{"compound": "a-InGaZnO4 cooled at a rate of 3 × 10¹² K/s", "system": "O atom (bonded to 2 In and 2 Zn; 3.58 Å from the defect) at interstitial H (charge +1; as a hydroxyl; nearest metals In at 2.5 Å, In at 2.7 Å, In at 2.7 Å, Zn at 2.7 Å and Ga at 2.7 Å)", "method": "DFT (r2SCAN)", "remark": "not checked against measurements; a learned potential made the glass; without the cell's charged background, about 0.2 eV higher per unit of positive charge; with the core hole its sign may differ", "initial-state chemical shift of the O 1s binding energy from its mean in the defect-free film [eV]": 0.48, "initial-state ΔBE(O 1s) vs. the same atom without the defect [eV]": 0.14}
{"compound": "amorphous 3:1:2 indium-gallium-zinc oxide", "system": "O atom (bonded to 3 In and 1 Zn; 3.32 Å from the defect) at interstitial H (charge -1; as H on metal; nearest metals In at 1.7 Å, Ga at 2.9 Å, In at 3.0 Å, In at 3.4 Å and In at 3.4 Å)", "method": "DFT (r2SCAN)", "remark": "not checked against measurements; a learned potential made the glass; usually not the lowest form at this charge; without the cell's charged background, about 0.2 eV higher per unit of positive charge; with the core hole its sign may differ", "initial-state chemical shift of the O 1s binding energy from its mean in the defect-free film [eV]": 0.92, "initial-state ΔBE(O 1s) vs. the same atom without the defect [eV]": 0.10}
{"compound": "amorphous 1:2:1 indium-gallium-zinc oxide", "system": "O atom (bonded to 1 In and 2 Ga; to 2 In and 2 Ga without the defect; 3.24 Å from the defect) at an O vacancy holding one H (charge +1; as H on metal; the missing O was bonded to 2 In and 1 Ga; nearest metals In at 2.0 Å, In at 2.1 Å, Ga at 3.0 Å, In at 3.3 Å and Zn at 3.3 Å)", "method": "DFT (r2SCAN)", "remark": "not checked against measurements; a learned potential made the glass; without the cell's charged background, about 0.2 eV higher per unit of positive charge; with the core hole its sign may differ", "initial-state chemical shift of the O 1s binding energy from its mean in the defect-free film [eV]": 0.29, "initial-state ΔBE(O 1s) vs. the same atom without the defect [eV]": -0.40}
{"compound": "amorphous In-Ga-Zn oxide (In:Ga:Zn = 5:1:3)", "system": "O atom (bonded to 3 In; to 4 In without the defect; 2.99 Å from the defect) at interstitial H (charge -1; as a hydroxyl; nearest metals Ga at 2.4 Å, Ga at 2.6 Å, Zn at 2.6 Å, In at 2.7 Å and In at 2.8 Å)", "method": "DFT (r2SCAN)", "remark": "not checked against measurements; a learned potential made the glass; it may ionize in a larger cell; metals trap two of the electrons, and in HSE06 such forms are almost never as stable as charge +1; includes a lasting rearrangement of the glass; without the cell's charged background, about 0.2 eV higher per unit of positive charge; with the core hole its sign may differ", "initial-state chemical shift of the O 1s binding energy from its mean in the defect-free film [eV]": -0.57, "initial-state ΔBE(O 1s) vs. the same atom without the defect [eV]": -0.88}